Computed values

Within DFT-PBEsol, the (100) surface of dimanganese antimonide (Mn₂Sb) [P4/nmm, #129] (5.8 Å film) (remark: not the ground state) is found to have a work function of 4.21 eV.